Simulation summary

We ran LDA on V$_{\mathrm{Te}}^{×}$ (site 3 of 5) in ordered MoS$_{0.75}$Te$_{1.25}$ in Cm (relative to the pure elements, supercell of 24 atoms) (remark: doubtful: it includes the strain energy of another functional's geometry) and found that its formation energy is 3.09 eV.
When V$_{\mathrm{O}}^{×}$ (site 3 of 6) in ordered Hf$_{0.75}$Zr$_{0.25}$O$_2$ in Amm2 (relative to the pure elements, supercell of 24 atoms) is calculated with SevenNet-0 (machine-learned potential), the formation energy is 6.74 eV.
When a neutral Si-on-Pt antisite in PtPdNi2Si4 in Pm (32-atom cell, from the pure elements) is calculated with PBE, the formation energy is 2.97 eV.
We ran MACE-MPA-0 (machine-learned potential) on Sb$_{\mathrm{Mg}}^{×}$ in SrMg$_2$Sb$_2$ in P-3m1 (relative to the pure elements, supercell of 30 atoms) and found that its formation energy is 1.95 eV.
We ran PBE on Y$_{\mathrm{In}}^{×}$ in AuCu3-type YIn$_3$ in Pm-3m (In-rich environment, 32 atoms per supercell) (remark: doubtful) and found that its formation energy is 1.81 eV.
When V$_{\mathrm{Pb}}^{×}$ in matlockite (PbFCl) (relative to the pure elements, supercell of 24 atoms) is calculated with PBE (remark: doubtful), the formation energy is 5.32 eV.
When S$_{\mathrm{i}}^{×}$ in ordered CdS$_{0.8}$Se$_{0.2}$ in R3m (relative to the pure elements, supercell of 30 atoms) is calculated with AM05 (remark: doubtful: it includes the strain energy of another functional's geometry), the formation energy is 1.51 eV.
We ran PBE on V$_{\mathrm{N}}^{×}$ (site 1 of 2) in Lu$_2$YN$_3$ in Immm (relative to the pure elements, supercell of 30 atoms) (remark: doubtful) and found that its formation energy is 3.24 eV.